Crystal	System	Functional	Remark	Result
lanthanum on hafnium's site in a stack of monoclinic HfO₂(010) sandwiched between Pt(111) electrodes	2.3 Å from the outer electrode plane, interface 1, nearest neighbours 7 O, 9.4×10¹³ per cm²	r2SCAN meta-GGA	one site in one model; includes another atom's leaving its site	Bader electrons gained by the electrode from the defect -0.53; distance from the La atom to its nearest bonded neighbour, O 2.29 Å; q_B(La), the net Bader charge 2.04 e
interstitial O in a stack of amorphous HfO2 between W(110) electrodes	1.2 Å from the electrode's outer plane at interface 1, 8.8×10¹³ per cm²	DFT (PBEsol)	one site in one model	Bader electrons gained by the electrode from the defect -1.03; q_B(O), the net Bader charge -1.21 e